formula  space group  method  result
Ba2RhNbO6  Fm-3m  hybrid DFT (HSE06)  calculated band gap Eg 2.83 eV
orthorhombic Br5CaCsRb2  Immm  r2SCAN with spin–orbit coupling  hole-band spin splitting 0.00 meV; valence-band spin-splitting constant 0.00 eV Å; spin splitting of the conduction band 0.00 meV; spin-splitting parameter α of the conduction band 0.00 eV Å
tetragonal AuCSc2Y  P4/mmm  DFT (r2SCAN)  EFG Vzz (Y) -17.8 ×10²¹ V/m²; Y quadrupolar asymmetry parameter ηQ 0.00; EFG Vzz (Sc) -13.5 ×10²¹ V/m²; Sc quadrupolar asymmetry parameter ηQ 0.03; abs(CQ) for Sc 71.8 MHz; highest ν_NQR(Sc) 15.4 MHz
monoclinic AsBa2Sb2Sn2  C2/m  r2SCAN+rVV10  Ba-5d N(EF) per eV per Ba atom 0.12; Sn-5s N(EF) per eV per Sn atom 0.078; Sn-5p N(EF) per eV per Sn atom 0.14; Sb-5s N(EF) per eV per Sb atom 0.008; Sb-5p N(EF) per eV per Sb atom 0.43; As-4s N(EF) per eV per As atom 0.011
hexagonal Al3AuNi2Zr3  P-62m  DFT (r2SCAN)  unscreened free-carrier plasma energy ħω_p 2.68 eV; minimum unscreened plasma energy over polarizations 2.10 eV; lowest bulk plasmon energy 15.67 eV; solar absorptance αs (opaque) 42 %; VLT (10 nm film) 18 %; width of the hyperbolic frequency range 0.00 eV
hexagonal LaMg4Zn  P-62m  DFT (r2SCAN)  elastic shear modulus 25.6 GPa; Young's modulus (Y) 64.2 GPa; Poisson's ratio 0.26; crystallographic density Dx 3.49 g/cm³; bulk modulus 43.7 GPa; A^U 1.0
trigonal P7Pd12Sr2  P-3  DFT (r2SCAN)  N(EF) 0.54 per eV per atom
orthorhombic KSO3Cl (potassium chlorosulfate)  Pnma  DFT (r2SCAN)  band gap Eg neglecting spin-orbit coupling (r2SCAN) 4.85 eV
hexagonal InN3Y4  P6_3/mmc  DFT (r2SCAN)  N(EF) 0.23 per eV per atom
Tl3TiBr6  P21/c  r2SCAN+U+rVV10  unsigned on-site spin magnetic moment (Ti, w/ SOC) 0.89 μB; total spin magnetization with SOC 1.00 μB per formula unit
monoclinic BeGe2NiO6  C2/c  r2SCAN+U  n(O 2p) per atom summed over filled states 5.1; centre of gravity of the occupied O 2p states with respect to the top of the valence band -2.88 eV
BeCN2  Cm  r2SCAN+rVV10 shifted to the HSE06 gap  refractive index n (λ → ∞) 2.00; ε_inf 3.99; optical constant n at 589 nm 2.05; optical anisotropy Δn in the long-wavelength limit 0.501; double refraction for 589 nm light 0.546; Abbe number 26
BaAl4As2O12  I4/m  DFT (r2SCAN)  me* in the ab plane 0.64 m_e; electron effective mass along [001] 0.54 m_e
orthorhombic Mn2Pd5Sn  Pbam  DFT (r2SCAN)  net magnetic moment μ 0.00 Bohr magnetons per atom
tetragonal PbPu2Ru  P4/mmm  DFT (r2SCAN)  enthalpy of formation -0.34 eV per atom
SrYBi  I4/mmm  r2SCAN+rVV10  distance between the nearest yttrium and bismuth atoms 3.32 angstrom; distance between the nearest strontium and bismuth atoms 3.46 angstrom
GdYCu2O2Te2  P4mm  DFT (r2SCAN)  enthalpy of formation -2.00 eV per atom
Pr2Co2SiC  Immm  DFT (r2SCAN)  enthalpy of formation -0.41 eV per atom
Co4NiPt  Pmmm  DFT (r2SCAN)  reflectivity for light of wavelength 450 nm 62 %; reflectivity for light of wavelength 550 nm 65 %; reflectivity for light of wavelength 633 nm 66 %; reflectivity for light of wavelength 650 nm 67 %
cubic AgCo6Y12  Im-3  DFT (r2SCAN)  cell volume per atom 24.0 A^3/atom
L12-ordered AgCu3  -  DFT (r2SCAN)  real dielectric function ε1(633 nm) -10; ε″(633 nm) 5.8
rhombohedral Yb2(C3H2O6)3·6H2O  R32  r2SCAN+rVV10  slope of Eg versus pressure 75.2 meV/GPa; calculated dE_g/d ln V -3.14 eV; calculated derivative of the smallest direct gap with respect to ln V -3.13 eV; bulk modulus 41.8 GPa
tetragonal AlSi3Sr2Zn4  P-4m2  DFT (r2SCAN)  cell volume per atom 19.2 A^3/atom
tetragonal Ni3P4PtY2  P-4m2  hybrid DFT (HSE06)  calculated band gap Eg 0.00 eV